Simulation summary

At the PBEsol level, SrPtGe3 (I4mm) (remark: without LO-TO splitting) shows a top optical phonon of 231 cm⁻¹.

At the PBEsol level, SrMoF6 (P312) ((11-20) biaxial strain, ε∥ = +1.6%, ε⊥ = 0) (remark: without LO-TO splitting) shows a top optical phonon of 600 cm⁻¹.